Simulation summary

According to r2SCAN meta-GGA, In2Ba2O5 [P4/mmm, No. 123] has a gap slope with pressure of 9.7 meV/GPa, a calculated gap slope with log volume of -1.01 eV, a calculated least direct gap slope with log volume of -3.66 eV and a hydrostatic bulk modulus of 104 GPa. At the r2SCAN meta-GGA level, Zn3La2 [Fdd2, No. 43] shows a resistivity times mean free path along worst axis of 25.8 ×10⁻¹⁶ Ω m².